| crystal | system | functional | remark | result |
|---|---|---|---|---|
| isolated neutral Al–Co atom pair | CM-frame energies, classical scattering off the repulsive wall of the lowest electronic state found | scalar-relativistic CCSD(T) | not checked against measurements; less sure, as one determinant describes the pair poorly | elastic momentum-transfer cross section Qm at 100 eV 2.82 Å²; elastic momentum-transfer cross section Qm at 300 eV 1.69 Å²; elastic momentum-transfer cross section Qm at 1000 eV 0.811 Å²; elastic momentum-transfer cross section Qm at 3000 eV 0.371 Å² |
| normal-density amorphous SiO2 generated by bond switching | reaction Si-O + NH3 → Si-NH2 + H-O of one molecule with one Si-O bond, attack on Si bonded to 4 O, cleaving one 1.64 Å bond to O that bridges 2 Si at 143°, site chosen for low product energy | r2SCAN on r2SCAN+rVV10 geometries | barely checked against measurements; the glass is a bond-switching model; probably about 0.2 eV too low, to judge by coupled cluster on molecules | TS energy (relative to the isolated molecule and bare glass) 0.91 eV; barrier height from the molecule's lowest-energy configuration adjacent to the bond 1.15 eV |